formula & space group & system & functional & volume per atom [Å^3/atom] \\
\hline
Ba6IrAu & R3 & - & DFT (r2SCAN) & 53.0 \\
HgSn3SbAs & P2_1/m, No. 11 & - & r²SCAN+rVV10 & 26.4 \\
Pt2B & P4_2/mnm, No. 136 & - & hybrid DFT (HSE06) & 13.2 \\
Hf2TiNb3O9N3 & P21 & - & hybrid DFT (HSE06) & 10.5 \\
Pb2S5 & C2, No. 5 & - & optB86b-vdW & 25.2 \\
FePtSb6 & C2/m, No. 12 & - & DFT (r2SCAN) & 24.6 \\
Hg2SiTe4 & I-4, No. 82 & - & r²SCAN+rVV10 & 32.0 \\
Bi2Co4O9 & Pbam & - & r²SCAN+U & 12.3 \\
LiAgH2 & Cmme, No. 67 & treated as non-magnetic & DFT (r2SCAN) & 9.4 \\
RuSi & F-43m, No. 216 & - & HSE06+D3 & 17.3 \\
Li2La2PdPt3O8 & Pmm2, No. 25 & - & DFT (r2SCAN) & 12.5 \\
Sr2Te5Cl2 & Cmcm, No. 63 & - & r²SCAN+rVV10 & 30.8 \\
Li3Ag5Si4P8 & P2, No. 3 & - & DFT (r2SCAN) & 18.1 \\
Ag2Be17S18 & P-421m & - & DFT (r2SCAN) & 14.7 \\
Li3CuS8 & C2/m, No. 12 & - & DFT (r2SCAN) & 17.3 \\
YInO2 & Cm, No. 8 & - & DFT (r2SCAN) & 18.0 \\